Within LDA, a neutral Ga-site vacancy in hexagonal ordered In0.5Ga0.5S (P63mc, no. 186) (relative to the pure elements, supercell of 32 atoms) (remark: doubtful: it includes the strain energy of another functional's geometry) is found to have an E_form of 2.68 eV. Within r2SCAN+SOC, a neutral Ca antisite on the Bi site in hexagonal Ca5Bi3 (P63/mcm, no. 193) (32-atom host supercell, Ca-rich regime) (remark: doubtful: it includes the strain energy of another functional's geometry) is found to have an E_form of 1.38 eV. A neutral Sn vacancy in Hf3SnN2 (P63/mmc) (36-atom cell, from the pure elements) was studied in r2SCAN+SOC (remark: doubtful: it includes the strain energy of another functional's geometry), where its E_form equals 1.90 eV. A neutral O-site vacancy (site 4 of 4) in orthorhombic Hf2TaNbO8 (Cmm2, no. 35) (relative to the pure elements, supercell of 24 atoms) was studied in r2SCAN, where its E_form equals 5.70 eV. Within PBEsol, a neutral Cu-on-Pd antisite in PdAu6Cu (P4/mmm) (32-atom cell, from the pure elements) is found to have an E_form of 0.31 eV. A neutral Sc-site vacancy (site 1 of 5) in monoclinic Y3Sc5N8 (Cm, no. 8) (relative to the pure elements, supercell of 32 atoms) was studied in BEEF-vdW (remark: doubtful: it includes the strain energy of another functional's geometry), where its E_form equals 8.97 eV. A neutral Fe-site vacancy (site 2 of 2) in monoclinic HfFe6Zn6 (C2/m, no. 12) (relative to the pure elements, supercell of 26 atoms) was studied in PBEsol (remark: doubtful: it relaxed to a cell whose proportions differ from the given one's by over 8%), where its E_form equals 1.49 eV. Within LDA, a neutral Pt-site vacancy in cubic HfFe4Pt (F-43m, no. 216) (relative to the pure elements, supercell of 24 atoms) (remark: doubtful: it includes the strain energy of another functional's geometry) is found to have an E_form of 4.13 eV. Within r2SCAN+SOC, a neutral Cu-on-Zr antisite in ZrAuCu4 (F-43m) (24-atom cell, from the pure elements) is found to have an E_form of 2.53 eV. Within r2SCAN, a neutral Ti antisite on the Al site in rhombohedral Ti3Mo3Al2 (R32, no. 155) (relative to the pure elements, supercell of 32 atoms) is found to have an E_form of 0.88 eV. A neutral B vacancy in Sc3BC3 (P4/mmm) (28-atom cell, from the pure elements) was studied in HSE06 (remark: doubtful: it includes the strain energy of another functional's geometry), where its E_form equals 2.34 eV. A neutral Br vacancy in a sheet of ZnBr2 (36-atom cell, Zn-rich) was studied in PET-OMat-S (machine-learned potential), where its E_form equals 1.06 eV. Within r2SCAN, a neutral Rh-on-Ir antisite in TaMnIrRh (I-4m2) (32-atom cell, from the pure elements) (remark: doubtful: it relaxed to a cell whose proportions differ from the given one's by over 8%) is found to have an E_form of 0.20 eV. Within OFR2, a neutral Pd antisite on the Pt site in cubic MgZrPtPd (F-43m, no. 216) (relative to the pure elements, supercell of 32 atoms) (remark: doubtful: it includes the strain energy of another functional's geometry) is found to have an E_form of 0.69 eV. A neutral Ta antisite on the Hf site in a sheet of HfZrTaSe6 (relative to the pure elements, supercell of 36 atoms) was studied in BLYP (remark: doubtful: it includes the strain energy of another functional's geometry), where its E_form equals 1.56 eV. A neutral Sb antisite on the Pd site (site 2 of 5) in tetragonal Pd14InSb (P4/mmm, no. 123) (relative to the pure elements, supercell of 32 atoms) was studied in r2SCAN, where its E_form equals -1.48 eV. Within HSE06, a neutral As-site vacancy (site 3 of 3) in monoclinic Ga7AlN5As3 (Cm, no. 8) (relative to the pure elements, supercell of 32 atoms) (remark: doubtful: it includes the strain energy of another functional's geometry) is found to have an E_form of -0.16 eV. Within r2SCAN, a neutral Fe-site vacancy (site 1 of 4) in cubic Fe15Ni (Pm-3m, no. 221) (32-atom host supercell, Ni-rich regime) is found to have an E_form of 2.19 eV. Within r2SCAN+D3(BJ), a neutral Sn-site vacancy (site 1 of 2) in trigonal TiSnS4 (P3m1, no. 156) (relative to the pure elements, supercell of 36 atoms) is found to have an E_form of 6.38 eV. A neutral Al vacancy (4-fold site) in CaAgAl6 (P4/mmm) (32-atom cell, from the pure elements) was studied in r2SCAN+rVV10 (remark: doubtful: it includes the strain energy of another functional's geometry), where its E_form equals 1.18 eV. Within HSE06, a neutral As antisite on the In site (site 4 of 4) in rhombohedral In6PAs5 (R3, no. 146) (relative to the pure elements, supercell of 48 atoms) (remark: doubtful: it includes the strain energy of another functional's geometry) is found to have an E_form of 2.02 eV. Within MACE-MPA-0 (machine-learned potential), a neutral Zn-site vacancy (next to 2 Se and 2 Te) in triclinic HgZnSeTe (P1, no. 1) (relative to the pure elements, supercell of 32 atoms) is found to have an E_form of 1.41 eV. Within r2SCAN, a neutral Ta vacancy in TaW5Mo2 (I4/mmm) (32-atom cell, from the pure elements) is found to have an E_form of 4.65 eV. A neutral Ga-site vacancy (site 1 of 2) in rhombohedral ordered In0.75Ga0.25As (R3m, no. 160) (relative to the pure elements, supercell of 48 atoms) was studied in PBEsol, where its E_form equals 3.08 eV. Within HSE06, a neutral Cu-site vacancy (6-fold site) in rhombohedral LaNiCu2 (R3m, no. 160) (relative to the pure elements, supercell of 32 atoms) (remark: doubtful: it includes the strain energy of another functional's geometry) is found to have an E_form of 1.27 eV. Within rev-vdW-DF2, a neutral Ca-site vacancy in monoclinic Ca2YCu9 (C2/m, no. 12) (relative to the pure elements, supercell of 36 atoms) (remark: doubtful: it includes the strain energy of another functional's geometry) is found to have an E_form of 1.01 eV. A neutral Ga self-interstitial in hexagonal ScCu3Ga2 (P63/mmc, no. 194) (relative to the pure elements, supercell of 36 atoms) was studied in LDA (remark: doubtful: it includes the strain energy of another functional's geometry), where its E_form equals 0.63 eV. A neutral Pt-site vacancy (site 2 of 5) in trigonal ordered PtSe1.4Te0.6 (P3m1, no. 156) (relative to the pure elements, supercell of 45 atoms) was studied in SevenNet-l3i5 (machine-learned potential) (remark: doubtful: it includes the strain energy of another functional's geometry), where its E_form equals 1.51 eV. A neutral Ga antisite on the Ta site in tetragonal TaPd9Ga2 (P4/mmm, no. 123) (relative to the pure elements, supercell of 48 atoms) was studied in r2SCAN, where its E_form equals 0.42 eV. A neutral S-site vacancy in cubic Rb4MoS4 (P-43m, no. 215) (relative to the pure elements, supercell of 36 atoms) was studied in PBEsol, where its E_form equals 3.10 eV. Within r2SCAN+rVV10, a neutral Ag-site vacancy (next to 12 Ag) in cubic CrAg7 (Fm-3m, no. 225) (32-atom host supercell, Cr-rich regime) (remark: doubtful: it includes the strain energy of another functional's geometry) is found to have an E_form of 1.20 eV. Within r2SCAN+SOC, a neutral Au-site vacancy (next to 6 In and 3 Sc) in hexagonal ScAuIn (P-62m, no. 189) (relative to the pure elements, supercell of 27 atoms) (remark: doubtful: it includes the strain energy of another functional's geometry) is found to have an E_form of 1.11 eV.